DFT results

Formula; Symmetry; Case; Functional; Remark; Result; experiment
CsYBiH; P3m1; -; hybrid DFT (HSE06); -; ΔH_f -0.6 eV per atom; -
Nb4Co3Ir; I4/mmm; -4.5% uniaxial strain along [110], other dimensions held; MGGAC; -; electronic density of states near the Fermi level (within about 0.2 eV) 0.895 states/eV per atom; -
Ta2AuAl; P4/mmm, no. 123; -; DFT-LDA; -; volume 16 Å3/atom; -
MgHf2C; R3m; -; hybrid DFT (HSE06); doubtful: it includes the strain energy of another functional's geometry; ΔH_f -0.5 eV per atom; -
Mo2RhCu; Pmmm; -; DFT (PBEsol); -; room-temperature resistivity 14 μΩ-cm; -
Ba2FeO2F2; I4/mmm, no. 139; -; DFT (r2SCAN); -; ΔH_f -3.0 eV per atom; -
TiIrCu4; F-43m, no. 216; -; PET-MAD-S 1.6 (machine-learned potential); -; "modulus of rigidity (Hill average) 88.14 GPa; Young's modulus (Voigt–Reuss–Hill average) 227.9 GPa; single-crystal elastic constant C11 313.8 GPa; single-crystal elastic constant C12 118.6 GPa; single-crystal elastic constant C44 82.35 GPa; Poisson's ratio from the Hill-averaged bulk and shear moduli 0.293"; -
Se (selenium); P21, no. 4; -; AFQMC; -; cohesion energy 2.513 eV per atom; Se (P3121): cohesive energy = 217 kJ/mol (0 K)